With SG4, we obtain for TiGeO4 (I-4m2, #119) (-2.4% biaxial strain in the (110) plane) a total energy per atom referenced to zero strain of 10.69 meV/atom and an average in-plane stress (tensile positive) of -6.295 GPa.